compound & system & theory & remark & result \\
\hline
amorphous Al2O3 with 7.2 OH per nm² & Si atom (in a molecule with no bond to the surface; bonded to N and 3 C) of intact adsorbed SiMe3(NEt2), coverage 0.90 per nm² & HSE06 ΔSCF on r2SCAN+rVV10 geometries & not checked against measurements; one small patch, and a learned potential made the glass; the surface is metastable, as it has a lower form & core-level Si 2p3/2 binding-energy shift (relative to Si bonded to N and 3 C in gaseous SiMe3(NEt2)) -0.07 eV \\
clean Pt(111) surface & Si atom (in SiH3; bonded to 3 H, and to Pt of the surface) of the adsorbed product of the step SiH4 → SiH3* + H*, adsorbed at a surface density of 0.94 × 10¹⁴ per cm² & PBEsol ΔSCF on r2SCAN+rVV10 geometries & not checked against measurements; the program warned about the relaxation's electronic state; the product may have lower forms & E$_B$(Si 2p3/2) + Φ(adsorbate-free surface) − E$_B$(Si 2p3/2 of Si bonded to 4 H in gas-phase SiH$_4$) -2.24 eV \\
(0001)-oriented wurtzite-phase ZnO, surface-hydroxylated to 5.6 bridging OH groups/nm² & Si atom (bonded to 2 H and 2 I, and to O of the surface) of intact adsorbed SiH2I2, adsorbed at a surface density of 0.92 × 10¹⁴ per cm² & r2SCAN ΔSCF on r2SCAN+rVV10 geometries & not checked against measurements; the slab has an unscreened polarization field; at best metastable, as a reacted form is lower; a bond of the surface opens & binding-energy shift ΔE$_B$ of the Si 2p3/2 level from that of Si bound to 2 H and 2 I in gaseous SiH$_2$I$_2$ -3.30 eV; initial-state ΔBE of Si 2p3/2 (reference: Si bonded to 2 H and 2 I in SiH$_2$I$_2$ vapor) -2.05 eV; final-state (relaxation) contribution to the Si 2p3/2 binding-energy shift vs Si bound to 2 H and 2 I in gaseous SiH$_2$I$_2$ -1.25 eV \\
F–Si(100)(2×1) with one Si–F bond per dimer atom & Si atom (in C6H16NSi; bonded to 2 H and N, and to F of the surface) of reacted SiH3(NiPr2) (split into C6H16FNSi (with F from the slab, with no bond to the surface) and H (on Si)), adsorbed at a surface density of 0.85 × 10¹⁴ per cm² & HSE06 ΔSCF on r2SCAN+rVV10 geometries & not checked against measurements; other products may be lower & Si 2p3/2 core-level shift with respect to gaseous SiH$_3$(NiPr$_2$) (its Si bound to 3 H and N) 0.74 eV \\
clean Cu(100) surface & Si atom (in SiH2; bonded to 2 H, and to 4 Cu of the surface) of reacted SiH2I2 (split into SiH2 (on Cu) and 2 × I (on Cu)), adsorbed at a surface density of 0.99 × 10¹⁴ per cm² & r2SCAN ΔSCF on r2SCAN+rVV10 geometries & not checked against measurements; other products may be lower & work-function-corrected Si 2p3/2 BE shift (adsorbate-free surface Φ added) relative to Si coordinated by 2 H and 2 I in gas-phase SiH$_2$I$_2$ -4.39 eV; Si 2p3/2 core-level shift excluding final-state screening (vs. Si coordinated to 2 H and 2 I in SiH$_2$I$_2$ gas, adsorbate-free substrate work function added) -1.23 eV; final-state (screening) part of the Si 2p3/2 shift (relative to Si bonded to 2 H and 2 I in gaseous SiH2I2, after adding the adsorbate-free surface's work function) -3.16 eV \\
clean NiSi(010) (Pnma setting, b the shortest axis) & Si atom (bonded to 3 H and N, and to 2 Ni of the surface) of intact adsorbed SiH3(NEt2), adsorbed at a surface density of 0.89 × 10¹⁴ per cm² & r2SCAN ΔSCF on r2SCAN+rVV10 geometries & not checked against measurements; the thin slab distorts; the surface is metastable, as it has a lower form & core-level Si 2p3/2 binding-energy shift (relative to Si bonded to 3 H and N in gaseous SiH3(NEt2), after adding the adsorbate-free surface's work function) -0.81 eV; initial-state part of the Si 2p3/2 shift (relative to Si bonded to 3 H and N in gaseous SiH3(NEt2), after adding the adsorbate-free surface's work function) 2.20 eV; final-state (screening) part of the Si 2p3/2 shift (relative to Si bonded to 3 H and N in gaseous SiH3(NEt2), after adding the adsorbate-free surface's work function) -3.01 eV \\
pristine C54 TiSi$_2$(001) & Si atom (bonded to O and 3 C) of intact adsorbed SiMe3(OMe), adsorbed at a surface density of 0.64 × 10¹⁴ per cm² & RPBE ΔSCF on r2SCAN+rVV10 geometries & not checked against measurements; the thin slab distorts; the surface is metastable, as it has a lower form; at best metastable, as a reacted form is lower; a bond of the surface opens; the hole is probably overscreened in this small cell & core-level Si 2p3/2 binding-energy shift (relative to Si bonded to O and 3 C in gaseous SiMe3(OMe), after adding the adsorbate-free surface's work function) -0.34 eV \\
α-cristobalite SiO2(101) with 4.9 OCH3 per nm² & Si atom (in C3H9Si; bonded to 3 C, and to O of the surface) of reacted SiMe3(NMe2) (split into C3H9Si (on O) and C3H9N (with CH3 from the slab, with no bond to the surface)), coverage 0.61 per nm² & r2SCAN ΔSCF on r2SCAN+rVV10 geometries & not checked against measurements; other products may be lower & Si 2p3/2 XPS chemical shift vs. Si bonded to N and 3 C in gas-phase DMATMS -0.32 eV; initial-state Si 2p3/2 binding-energy shift referenced to Si with one N and 3 C neighbors in gas-phase (CH3)3SiN(CH3)2 0.21 eV; silicon 2p3/2 shift, final-state (screening) part, relative to Si bonded to N and 3 C in gaseous dimethylaminotrimethylsilane -0.53 eV \\
clean Ti(0001) surface & Si atom (in SiH3; bonded to 3 H, and to 3 Ti of the surface) of the adsorbed product of the step SiH4 → SiH3* + H*, adsorbed at a surface density of 0.84 × 10¹⁴ per cm² & RPBE ΔSCF on r2SCAN+rVV10 geometries & not checked against measurements; the product may have lower forms & E$_B$(Si 2p3/2) + Φ(adsorbate-free surface) − E$_B$(Si 2p3/2 of Si bonded to 4 H in gas-phase SiH$_4$) -3.34 eV \\
(0001)-oriented AlN with three-quarters of a monolayer of fluorine atoms, referenced to the topmost aluminum layer & Si atom (bonded to 4 Cl, and to F of the surface) of intact adsorbed SiCl4, adsorbed at a surface density of 1.00 × 10¹⁴ per cm² & PBEsol ΔSCF on r2SCAN+rVV10 geometries & not checked against measurements; the slab has an unscreened polarization field; at best metastable, as a reacted form is lower; a bond of the surface opens & Si 2p3/2 binding energy shift relative to Si bonded to 4 Cl in gas-phase SiCl$_4$ 0.80 eV \\